Formula & Space group & Case & lab value & Theory & Remark & Top optical phonon [cm-1] \\
\hline
carbon & Fd-3m & biaxially strained by +1.2% in the (110) plane & unstrained C (diamond, Fd-3m): highest zone-centre phonon 1332 cm⁻¹ (single crystal, Raman) & GGA-PBEsol & without LO-TO splitting & 1300 \\
Hg2SSe & I-42d & - & - & GGA-PBEsol & without LO-TO splitting & 263 \\
gamma-TiCu & P4/nmm & +2.4% biaxial (100) strain at constant perpendicular cell length & - & EAM (force field) & without LO-TO splitting & 245 \\
Ru4Cu3NiP4 & P-43m & keeping the Ru4NiPd3P4 lattice & - & r²SCAN & without LO-TO splitting & 384 \\
WPt8 & I4/mmm & - & - & BEEF-vdW & without LO-TO splitting & 171 \\
Al4AsO3 & I4/mmm & - & - & HISS & without LO-TO splitting & 797 \\
Re4S4Te3Se & R3m & biaxially strained by +1% in the (0001) plane & - & PET-OMat-S (machine-learned potential) & without LO-TO splitting & 435 \\
Hf2ZrTa3Mn6 & Cmmm & - & - & PET-OMat-S (machine-learned potential) & without LO-TO splitting & 260 \\
aluminum arsenate & Cmcm & - & - & GGA-PBEsol & without LO-TO splitting & 916 \\
AgSn2 & Fm-3m & biaxially strained by -0.8% in the (111) plane & - & HSEsol & without LO-TO splitting & 124 \\
hafnium indium carbide MAX phase & P63/mmc & - & - & SevenNet-0 (machine-learned potential) & without LO-TO splitting & 481 \\
RuPtAl2 & P4/mmm & - & - & r²SCAN & without LO-TO splitting & 337 \\
Sr2CdCl6 & P-31m & at 1.5 GPa & - & rev-vdW-DF2 & without LO-TO splitting & 213 \\
SrPd2SiAs & I4mm & - & - & r²SCAN & without LO-TO splitting & 305 \\
InGaSTe2 & Cc & -1% biaxial strain in the (001) plane & - & GGA-PBEsol & without LO-TO splitting & 360 \\
Ba2ScAuO6 & Fm-3m & - & - & PET-MAD-S 1.6+D3(BJ) (machine-learned potential) & without LO-TO splitting & 692 \\
LiTiPdGa & F-43m & - & - & PET-OMAD-S (machine-learned potential) & without LO-TO splitting & 418 \\
LaAgZn2 & F-43m & - & - & HISS & without LO-TO splitting & 159 \\
SrTiPt2Al & I-4m2 & - & - & r²SCAN & without LO-TO splitting & 306 \\
MnPt7 & Fm-3m & - & - & r²SCAN & not the ground state; without LO-TO splitting & 202 \\
TiS & P63/mmc & -1.2% uniaxial strain along [1-100] & - & HSE & without LO-TO splitting & 356 \\
trichromium silicide & Pm-3n & biaxially strained by -3.6% in the (001) plane & - & PET-OMat-S (machine-learned potential) & without LO-TO splitting & 483 \\
Ba2Ag2SeTeH2 & P4mm & keeping the Ba2Ag2SeTeF2 lattice & - & r²SCAN & without LO-TO splitting & 811 \\
ScCuOTe & P4/nmm & - & - & r²SCAN & without LO-TO splitting & 520 \\
C49 titanium disilicide & Cmcm & biaxially strained by +2% in the (100) plane & - & r²SCAN & without LO-TO splitting & 457 \\
GaAl2N3 & I4/mmm & biaxially strained by -0.8% in the (001) plane & - & r²SCAN & without LO-TO splitting & 741 \\
hcp Ir & P63/mmc & - & - & HSE & without LO-TO splitting & 193 \\
PbRuTeO6 & P312 & biaxially strained by -1% in the (0001) plane & - & SevenNet-0 (machine-learned potential) & without LO-TO splitting & 563 \\
MgGe4O9 & C2 & - & - & MACE-MPA-0 (machine-learned potential) & without LO-TO splitting & 856 \\
Ga5AlAs6 & C222 & - & - & r²SCAN & without LO-TO splitting & 364 \\
Ag2ZnGeTe4 & I-42m & - & - & PET-OMat-S (machine-learned potential) & without LO-TO splitting & 204 \\
ScIrGa & P-6m2 & - & - & PET-MAD-S 1.6 (machine-learned potential) & without LO-TO splitting & 249 \\